Calculated properties

We ran r2SCAN on Al substituting for Si (site 4 of 7) in GeSi7C7Sn (P3m1) (1 in 21) and found that its cell parameter a is 3.212 angstrom, its unit-cell edge length c is 21.67 angstrom, its mean dopant-site bond length (CN = 3) is 2.022 angstrom and its volume change per atom is 0.685 %.